Calculated properties

crystal, space group, method, result
La2CoRhGe4, Amm2, r2SCAN meta-GGA, elastic tensor component C44 54.6 GPa; elastic tensor component C55 57.8 GPa; elastic tensor component C66 37.5 GPa
Ca-Ni-Ga compound Ca2Ni9Ga, #65, r2SCAN meta-GGA, elastic tensor component C11 212 GPa; elastic tensor component C12 83.3 GPa; elastic tensor component C13 97.0 GPa; elastic tensor component C22 210 GPa; elastic tensor component C23 88.2 GPa; elastic tensor component C33 278 GPa
TiNbRh2, P4/mmm, r2SCAN meta-GGA, elastic tensor component C11 372 GPa; elastic tensor component C12 111 GPa; elastic tensor component C13 170 GPa; elastic tensor component C33 351 GPa; elastic tensor component C44 91.0 GPa; elastic tensor component C66 51.9 GPa
barium nickel germanide (BaNi2Ge2), #62, r2SCAN meta-GGA, elastic tensor component C11 155 GPa; elastic tensor component C12 43.3 GPa; elastic tensor component C13 32.5 GPa; elastic tensor component C22 78.4 GPa; elastic tensor component C23 31.4 GPa; elastic tensor component C33 168 GPa